First-principles data

At the PBEsol level, Ba₂SnGe (Amm2) (remark: doubtful) shows an electron-phonon interaction constant lambda of 0.215 and an average distance an electron travels between collisions at 300 K of 7.706 nm.

At the r²SCAN level, Ti₂NbCN₂ (Imm2) shows an electron-phonon interaction constant lambda of 0.727 and an average distance an electron travels between collisions at 300 K of 3.816 nm.

At the PBEsol level, Mo₃C₂ (C2/m) shows an electron-phonon interaction constant lambda of 1.032 and an average distance an electron travels between collisions at 300 K of 2.050 nm.

According to PBEsol, body-centered cubic tantalum has an electron-phonon interaction constant lambda of 0.948 and an average distance an electron travels between collisions at 300 K of 3.655 nm. When it is measured, the electron–phonon coupling constant is 0.69 (empirical, from tunnelling, Tc and specific heat).

According to r²SCAN, Heusler YCu2In (Fm-3m) (remark: doubtful: two programs disagree under PBEsol) has an electron-phonon interaction constant lambda of 0.358.

According to r²SCAN, Mg₆Zn₂N (Fm3̄m) has an electron-phonon interaction constant lambda of 0.287 and an average distance an electron travels between collisions at 300 K of 16.09 nm.

According to r²SCAN, Sc₄CSe₃ (Cmmm) has an electron-phonon interaction constant lambda of 0.326 and an average distance an electron travels between collisions at 300 K of 6.245 nm.

According to r²SCAN, PdNiGeSi (Pmn2₁) has an electron-phonon interaction constant lambda of 0.299 and an average distance an electron travels between collisions at 300 K of 10.17 nm.

According to PBEsol, TaTiSi₄ (Amm2) has an electron-phonon interaction constant lambda of 0.522 and an average distance an electron travels between collisions at 300 K of 4.809 nm.

According to r²SCAN, Y₂PdNiAl₄ (Amm2) (on the lattice of Y2PdAuAl4) has an electron-phonon interaction constant lambda of 0.407 and an average distance an electron travels between collisions at 300 K of 5.876 nm.

According to PBEsol, L12 TiIr₃ has an electron-phonon interaction constant lambda of 0.394 and an average distance an electron travels between collisions at 300 K of 7.922 nm.

According to r²SCAN, MgAgTe2 (Amm2) has an electron-phonon interaction constant lambda of 0.465 and an average distance an electron travels between collisions at 300 K of 5.532 nm.

According to r²SCAN, Nb₄CN₃ (P2/m) has an electron-phonon interaction constant lambda of 0.393 and an average distance an electron travels between collisions at 300 K of 6.807 nm.

According to r²SCAN, CaZn2GaAl (Imm2) (on the lattice of LaZn2GaAl) has an electron-phonon interaction constant lambda of 0.397 and an average distance an electron travels between collisions at 300 K of 11.10 nm.

At the PBEsol level, W2NiPt (Pmmm) (on the lattice of W2RuPt) shows an electron-phonon interaction constant lambda of 0.769 and an average distance an electron travels between collisions at 300 K of 3.897 nm.

According to r²SCAN, Hf3TaN4 (Pmm2) (+1.5% uniaxial strain along [100]) has an electron-phonon interaction constant lambda of 0.554 and an average distance an electron travels between collisions at 300 K of 5.363 nm.

At the PBEsol level, Zr₃Ag (Pm3̄n) (on the lattice of Zr3Zn) shows an electron-phonon interaction constant lambda of 0.821 and an average distance an electron travels between collisions at 300 K of 2.162 nm.

At the r²SCAN level, Ca₂Au₃Ga (Cm) shows an electron-phonon interaction constant lambda of 0.460 and an average distance an electron travels between collisions at 300 K of 5.838 nm.

According to PBEsol, ScLa₂ (C2/c) (remark: doubtful) has an electron-phonon interaction constant lambda of 1.967 and an average distance an electron travels between collisions at 300 K of 0.709 nm.

At the r²SCAN level, LaAuGaAl₂ (Imm2) shows an electron-phonon interaction constant lambda of 0.272 and an average distance an electron travels between collisions at 300 K of 13.71 nm.

At the PBEsol level, SrCaZnGa (F4̄3m) (on the lattice of SrCaMgGa) shows an electron-phonon interaction constant lambda of 0.673 and an average distance an electron travels between collisions at 300 K of 3.998 nm.

According to r²SCAN, SrCa₃Cu (Pm3̄m) has an electron-phonon interaction constant lambda of 0.184 and an average distance an electron travels between collisions at 300 K of 12.67 nm.

At the r²SCAN level, PtCd3 (Pmmm) (on the lattice of PtAu3) shows an electron-phonon interaction constant lambda of 0.234 and an average distance an electron travels between collisions at 300 K of 24.37 nm.

At the PBEsol level, TiMoSi₂ (Pmn2₁) (remark: doubtful) shows an electron-phonon interaction constant lambda of 0.397 and an average distance an electron travels between collisions at 300 K of 5.220 nm.